Calculated properties

Crystal	Symmetry	Functional	Remark	Formation energy referenced to the Fd-3m phases of BaLa2O4 and BaLa2S4 [meV per atom]
Ba2La4S5O3	Cm	PBEsol	doubtful: the cell and its end members may not have kept one structure	20.06